{"formula": "C₁₃H₁₂N₂O₂", "sg": "P1̄, no. 2", "case": "at 3 GPa", "xc": "r2SCAN+D3(BJ)", "lowest optical phonon frequency at Γ (imaginary shown as negative) [cm^-1]": 69.55}
{"formula": "TiNi₂Al", "sg": "Fm3̄m, no. 225", "case": "-1.6% (001) biaxial strain", "xc": "LAK", "density of states within about 0.2 eV of the Fermi energy [states/eV per atom]": 0.822, "average Fermi velocity [10⁵ m/s]": 2.954, "energy relative to the unstrained structure [meV atom⁻¹]": 2.644, "average in-plane stress (σxx + σyy)/2 (tensile > 0) [GPa]": -2.961}